We ran TASK on defect complex of an oxygen vacancy and an added sulfur atom near the a-SiO2/a-InGaZnO4 heterointerface (0.8 angstroms inside the InGaZnO4 (amorphous) from interface 1) (remark: one site in one model; the passivant doesn't stay bonded at the defect; includes a wider rearrangement of the stack; an unsure charge correction; its depth differs with its charge; the same calculation in HSE06 missed its lab check) and found that its E(+6/0) − EV, with EV of amorphous InGaZnO4 is 1.24 eV.
We ran HISS on an O vacancy with added S near the interface of amorphous Al2O3 on amorphous InGaZnO4 (2.4 Å into the amorphous InGaZnO4 from interface 1) (remark: one site in one model; a metastable level in HSE06; the passivant doesn't stay bonded at the defect; includes a wider rearrangement of the stack; the same calculation in HSE06 missed its lab check) and found that its E(+5/+4) − EV, with EV of amorphous InGaZnO4 is 2.36 eV.